First-principles data

## tetragonal MgIn2Ge2 (P4/mbm), (111) slab
r2SCAN+rVV10 results
work function: 3.93 eV

## orthorhombic ZrIr (Cmcm), nonmagnetic calculation
DFT (r2SCAN) results
formation energy: -0.94 eV per atom

## AgPd3S4 (P42/m), (100) surface
r2SCAN+rVV10 results
surface energy: 0.96 J/m²

## tetragonal Sc7In3N2 (I4/mmm), temperature: 300
hybrid DFT (HSE06) results
share of the heat-carrying phonons' scattering that is by four-phonon collisions at 300 K by the Boltzmann equation in HSE06: 5.1 %
free path beyond which half of the heat is carried at 300 K by the Boltzmann equation in HSE06: 60.8 nm

## rhombohedral Li5ZnTl (R3m)
DFT (r2SCAN) results
volume: 17.2 Å³ per atom

## hexagonal Ho3Rh2In4 (P-6)
r2SCAN+rVV10 results
bulk modulus: 94 GPa

## orthorhombic YZrGa3 (Immm), (001) slab
DFT (r2SCAN) results
work function: 2.73 eV

## TmPtGe2 (Immm), compare: mixture
DFT-LDA results
remark: 4f levels left out
theoretical band gap in LDA: 0.00 eV

## tetragonal CuHg2AlS4 (I-4)
an optimally tuned hybrid (PBE-based) results
tuned share of exact exchange at short range: 26.4 %
spread of the Wannier function that it's tuned on: 2.37 Å²

## orthorhombic Sc6Ni5 (Immm)
DFT (r2SCAN) results
phonon-limited resistivity at 300 K along the best direction: 20.19 μΩ cm

## tetragonal In2BiSb (I-42d)
Meep, on r2SCAN+rVV10 results
wire-grid extinction ratio at 193 nm: 7.8 dB
wire-grid transmittance at 193 nm: 26 %

## orthorhombic Sc5Si6 (Cmmm)
r2SCAN+rVV10 results
volume: 17.6 Å³ per atom

## monoclinic TlCa2IrO6 (C2/m)
DFT (r2SCAN) results
bulk modulus: 129 GPa

## orthorhombic LaRhGa4 (Cmcm)
DFT (r2SCAN) results
resistivity at 300 K of a square wire 8 nm wide in r2SCAN, with any correction for spin-orbit coupling: 26.4 μΩ cm
Drude lifetime of the electrons at 300 K in r2SCAN, with any correction for spin-orbit coupling: 9.2 fs
phonon-limited resistivity at 77 K by Ziman's formula in r2SCAN, with any correction for spin-orbit coupling: 5.46 μΩ cm
plasma energy in r2SCAN: 4.40 eV
rise of the phonon-limited resistivity with temperature at 300 K in r2SCAN, with any correction for spin-orbit coupling: 0.348 % per K
ratio of the highest to the lowest resistivity by direction in r2SCAN, with any correction for spin-orbit coupling: 3.27

## Sc3CBi (Pm-3m)
the Boltzmann equation for a metal (r2SCAN, scaled by Ziman's formula, with PBEsol's spin-orbit correction) results
phonon-limited resistivity at 77 K by Ziman's formula in r2SCAN, with any correction for spin-orbit coupling: 5.42 μΩ cm

## orthorhombic TiCrAs2 (Pmma)
DFT (r2SCAN) results
bulk modulus: 106 GPa